Computed values

We ran r2SCAN on BaIr2PdGa4 (R-3m) and found that its closest Ir–Ga contact distance is 2.56 Å, its closest Pd–Ga contact distance is 2.58 Å and its closest Ba–Ga contact distance is 3.33 Å.
We ran r2SCAN on FePd8Au2 (C2/m, No. 12) and found that its closest Fe–Pd contact distance is 2.69 Å, its nearest-neighbour Pd–Pd distance is 2.69 Å and its closest Pd–Au contact distance is 2.78 Å.
When BaAu2GeTe4 (I222, No. 23) is calculated with r2SCAN+rVV10, the closest Ge–Te contact distance is 2.61 Å, the closest Au–Te contact distance is 2.62 Å and the closest Ba–Te contact distance is 3.59 Å.
When Ba4GeSi (R-3m) is calculated with r2SCAN, the closest Ba–Si contact distance is 3.46 Å and the closest Ba–Ge contact distance is 3.47 Å.
We ran r2SCAN+U on NaLi2PuCl6 (R3, No. 146) and found that its closest Li–Cl contact distance is 2.49 Å, its closest Pu–Cl contact distance is 2.73 Å and its closest Na–Cl contact distance is 2.76 Å.
When V4WMn3 (P4/mmm, No. 123) is calculated with r2SCAN, the closest V–Mn contact distance is 2.57 Å and the closest V–W contact distance is 2.63 Å.
When Cs4Cd2PbSn (Amm2, No. 38) is calculated with r2SCAN, the closest Cd–Sn contact distance is 2.78 Å, the closest Cd–Pb contact distance is 2.84 Å and the nearest-neighbour Cs–Cs distance is 4.05 Å.
We ran r2SCAN+rVV10 on C8H16I4O4U (P2_1/c, No. 14) and found that its closest H–C contact distance is 1.09 Å, its closest C–O contact distance is 1.42 Å, its closest U–O contact distance is 2.36 Å and its closest U–I contact distance is 2.98 Å.
We ran r2SCAN on La2RhPdGe4 (Amm2, No. 38) and found that its closest Rh–Ge contact distance is 2.43 Å, its closest Pd–Ge contact distance is 2.47 Å and its closest La–Ge contact distance is 3.28 Å.
When ordered CaRuGe0.5Si0.5 (P4mm, No. 99) is calculated with r2SCAN, the closest Ru–Si contact distance is 2.40 Å, the closest Ru–Ge contact distance is 2.48 Å and the closest Ca–Ru contact distance is 2.99 Å.
We ran r2SCAN on ordered SrPd2Ge1.5Si0.5 (P-4m2, No. 115) and found that its closest Pd–Ge contact distance is 2.50 Å, its closest Pd–Si contact distance is 2.50 Å and its closest Sr–Ge contact distance is 3.33 Å.
We ran r2SCAN+U on magnesium ferrite (C2/m, No. 12) and found that its closest Fe–O contact distance is 1.92 Å and its closest Mg–O contact distance is 2.06 Å.
We ran r2SCAN on CaSc2Pd4Ga (R-3m) and found that its closest Pd–Ga contact distance is 2.56 Å, its closest Sc–Pd contact distance is 2.67 Å and its closest Ca–Pd contact distance is 2.99 Å.
We ran r2SCAN on YPdAs (Pnma) and found that its closest Pd–As contact distance is 2.62 Å and its closest Y–As contact distance is 2.91 Å.
We ran r2SCAN on Ni5GeB (P4/mmm, No. 123) and found that its closest Ni–B contact distance is 2.10 Å and its closest Ni–Ge contact distance is 2.45 Å.
When titanium aluminide (Pmma, No. 51) is calculated with r2SCAN, the nearest-neighbour Al–Al distance is 2.77 Å and the nearest-neighbour Ti–Ti distance is 2.78 Å.
When Ag2HgO2 (P4_32_12, No. 96) is calculated with r2SCAN, the closest Hg–O contact distance is 2.04 Å and the closest Ag–O contact distance is 2.10 Å.
We ran r2SCAN on tin tetrafluoride (I4_1/amd, No. 141) and found that its closest Sn–F contact distance is 1.99 Å.
When ZrCoCu (Cmcm) is calculated with r2SCAN, the closest Co–Cu contact distance is 2.48 Å, the nearest-neighbour Cu–Cu distance is 2.48 Å and the closest Zr–Co contact distance is 2.64 Å.
When Yb2Pt2Pb (P4/mbm) is calculated with r2SCAN, the nearest-neighbour Pt–Pt distance is 2.80 Å, the closest Yb–Pt contact distance is 2.89 Å and the closest Pt–Pb contact distance is 3.03 Å.
When La2ZnSnSe5 (Cmc2_1, No. 36) is calculated with r2SCAN+rVV10, the closest Zn–Se contact distance is 2.43 Å, the closest Sn–Se contact distance is 2.88 Å and the closest La–Se contact distance is 3.05 Å.
We ran r2SCAN+rVV10 on Tl2(SeH)I (P2_1/m, No. 11) and found that its closest H–Se contact distance is 1.48 Å, its closest Tl–Se contact distance is 3.19 Å and its closest H–I contact distance is 3.23 Å.
When BaLaON (Pmc2_1, No. 26) is calculated with r2SCAN, the closest La–N contact distance is 2.37 Å, the closest La–O contact distance is 2.38 Å and the closest Ba–O contact distance is 2.61 Å.
We ran r2SCAN on RbMgPdF6 (Imma) and found that its closest Mg–F contact distance is 1.90 Å, its closest Pd–F contact distance is 1.96 Å and its closest Rb–F contact distance is 2.94 Å.
We ran r2SCAN on Y4GaTeS2 (P2/m, No. 10) and found that its closest Y–S contact distance is 2.75 Å, its closest Y–Ga contact distance is 2.87 Å and its closest Y–Te contact distance is 3.01 Å.
When KBiGe2Cl8 (P-1, No. 2) is calculated with r2SCAN+rVV10, the closest Ge–Cl contact distance is 2.29 Å, the closest Bi–Cl contact distance is 2.69 Å and the closest K–Cl contact distance is 3.03 Å.
When Ca2IrPd3Sb4 (P-4m2) is calculated with r2SCAN, the closest Pd–Sb contact distance is 2.58 Å, the closest Ir–Sb contact distance is 2.65 Å and the closest Ca–Sb contact distance is 3.41 Å.
We ran r2SCAN on La3Rh2Sn4 (C2/m) and found that its closest Rh–Sn contact distance is 2.64 Å, its closest La–Rh contact distance is 3.09 Å and its closest La–Sn contact distance is 3.31 Å.
When HfZr2AuN (P4/mmm, No. 123) is calculated with r2SCAN, the closest Hf–N contact distance is 2.19 Å, the closest Zr–N contact distance is 2.22 Å and the closest Zr–Au contact distance is 3.12 Å.
When In(SeH)Se (Cc, No. 9) is calculated with r2SCAN+rVV10, the closest H–Se contact distance is 1.48 Å and the closest In–Se contact distance is 2.52 Å.
We ran r2SCAN+rVV10 on C8H6IN3 (Pna2_1, No. 33) and found that its closest C–H contact distance is 1.08 Å, its closest C–N contact distance is 1.33 Å, its nearest-neighbour N–N distance is 1.33 Å, its nearest-neighbour C–C distance is 1.39 Å and its closest C–I contact distance is 2.06 Å.
We ran r2SCAN on Sc3Zr2 (R-3m, No. 166) and found that its closest Sc–Zr contact distance is 3.16 Å and its nearest-neighbour Sc–Sc distance is 3.23 Å.